Calculated properties

SnPt5Sb [P4/mmm] / r2SCAN-L / DOS within ~0.4 eV of EF 0.377 states/eV per atom
Sc2AsTe [C2/m] / r2SCAN / V/N 22.9 Å³/atom
Cd2Ge2PAs3 [C2] / vdW-DF-C09 / V/N 24.7 Å³/atom
CuTeSe(001) [P213], film thickness 6.3 Å / PBEsol / vacuum work function 5.08 eV
Al3RhHf2 [R-3m], neutral rhodium antisite on the hafnium site, 24-atom supercell / HISS / DOS within ~0.4 eV of EF 0.443 states/eV per atom
GaV2C [P63/mmc], vanadium-site ruthenium, substituted fraction x = 1/16 / BEEF-vdW / DOS within ~0.4 eV of EF 0.605 states/eV per atom
V3Sc2O8 [C2/m] / r2SCAN / shortest nearest-neighbor distance 1.912 Å
Pt2TiZrSi2(010) [Pmc21], film thickness 22.3 Å / LDA (VWN) / DOS within ~0.2 eV of EF 0.481 states/eV per atom
InHf2N [R-3m], nitrogen-site phosphorus, substituted fraction x = 1/7 / PBEsol / energy of substitution 2.13 eV
Al3In2As4Sb [I-4m2], neutral aluminum antisite on the arsenic site (site 1 of 2), 30-atom supercell / HSE06 (remark: doubtful: the moment doesn't fit the electron count, so bands are partly filled on this k-mesh) / calculated widest band gap in the vicinity of the Fermi level 0.774 eV / calculated electronic gap between occupied and empty levels 0.000 eV / total spin magnetic moment of the cell 0.750 Bohr magnetons / highest spin magnetic moment among all atomic sites 0.048 Bohr magnetons
Ga3NAs2 [C2221], neutral nitrogen vacancy defect, 24-atom host supercell, chemical potentials taken from the elemental phases / PBEsol (remark: doubtful: it relaxed to a cell whose proportions differ from the given one's by over 8%) / defect formation enthalpy ΔHf 1.99 eV
AlCrSe3 [Cmc21], neutral aluminum vacancy defect, 30-atom host supercell, chemical potentials taken from the elemental phases / HSE06 (remark: doubtful: it includes the strain energy of another functional's geometry) / defect formation enthalpy ΔHf 4.80 eV
NbPo2H [R3m], sheet, 2 layers / r2SCAN+D3(BJ) / ionization energy 4.46 eV
Pt4HfSe10 [P-3m1], neutral platinum vacancy defect (site 1 of 2), 45-atom supercell / GFN1-xTB (tight binding) / DOS within ~0.4 eV of EF 0.385 states/eV per atom
ordered TaTe2.5Se1.5 [Pm] / r2SCAN / V/N 27.5 Å³/atom
Ba2NiF6 [P-3m1], (0001) surface, 9.0 Å film / PBEsol+DMFT / largest long-lived d-shell local moment in the paramagnetic state 1.926 Bohr magnetons / highest instantaneous on-site magnetic moment of the d electrons 1.945 Bohr magnetons